With r2SCAN, we obtain for a Zn atom (bonded to 4 O; 3.95 Å from the defect) at an O vacancy holding one H (charge +1; as H on metal; the missing O was bonded to 1 Ga and 2 Zn; nearest metals Ga at 1.8 Å, Zn at 1.9 Å, Zn at 2.6 Å, Zn at 3.4 Å and Ga at 3.4 Å) in amorphous Ga-Zn oxide (Ga:Zn = 1:2) (remark: not checked against measurements; a learned potential made the glass; without the cell's charged background, about 0.2 eV higher per unit of positive charge; with the core hole its sign may differ) an initial-state zinc 1s core-electron binding energy minus its mean value in the film without defects of -0.16 eV and an initial-state Zn 1s core-level binding energy shift relative to the same atom in the defect-free structure of 0.03 eV.
Calculations on a Zn atom (bonded to 4 O; to 5 O without the defect; 3.73 Å from the defect) at interstitial H (charge -1; as H on metal; nearest metals Zn at 1.6 Å, Zn at 1.6 Å, Zn at 2.6 Å, Zn at 2.7 Å and Zn at 2.9 Å) in amorphous In-Zn-O with In:Zn = 1:5 with r2SCAN (remark: not checked against measurements; a learned potential made the glass; the structure isn't a minimum in HSE06; usually not the lowest form at this charge; includes a lasting rearrangement of the glass; without the cell's charged background, about 0.2 eV higher per unit of positive charge; with the core hole its sign may differ) yield an initial-state zinc 1s core-electron binding energy minus its mean value in the film without defects of -0.29 eV and an initial-state Zn 1s core-level binding energy shift relative to the same atom in the defect-free structure of -0.23 eV.
With r2SCAN, we obtain for a Zn atom (bonded to 3 O and 1 H; to 4 O without the defect; 1.88 Å from the defect) at an O vacancy holding two H (charge 0; as two H on metals; the missing O was bonded to 1 Ga and 3 Zn; nearest metals Zn at 1.6 Å, Ga at 2.0 Å, Zn at 2.2 Å, Zn at 2.3 Å and Ga at 3.3 Å) in amorphous Ga-Zn-O with Ga:Zn = 1:5 (remark: not checked against measurements; a learned potential made the glass; with the core hole its sign may differ) an initial-state zinc 1s core-electron binding energy minus its mean value in the film without defects of 0.31 eV and an initial-state Zn 1s core-level binding energy shift relative to the same atom in the defect-free structure of 0.54 eV.